Calculated properties

Compound & Symmetry & System & Method & Remark & Arrhenius activation energy at 300 °C of the net-transport (not tracer) diffusivity of whole formula units (along c) [eV] & Log10 of the net-transport (not tracer) diffusivity of whole formula units in cm²/s at 100 °C (along c) & Log10 of the net-transport (not tracer) diffusivity of whole formula units in cm²/s at 300 °C (along c) & Log10 of the net-transport (not tracer) diffusivity of whole formula units in cm²/s at 400 °C (along c) \\
\hline
Al6Re & Cmcm & 0.2 at.% excess Re & PBEsol + transition-state theory with r2SCAN vibrations & the same calculation in r2SCAN missed its lab check on diffusion in compounds; a lower path may exist & 2.80 & -38.6 & -25.4 & -21.8 \\